Calculated properties

decomposition of surface-bound MoHF5 to surface-bound MoF5 and hydrogen adatom on Mo(110)
functional: optB88-vdW//rev-vdW-DF2
remark: the same calculation in rev-vdW-DF2 missed its lab check; the barrier may be too low, as DFT didn't follow the whole path
activation barrier from the adsorbed reactant: 0.53 eV

the reaction SiH(CH3)3* → Si(CH3)3* + H* on Ru(0001)
functional: rev-vdW-DF2
remark: this method missed its lab check; it probably has a faster way to split; the saddle is mainly another motion than the bond's breaking
activation barrier from the adsorbed reactant: 0.14 eV
energy of the transition state relative to the gas-phase reactant: -0.29 eV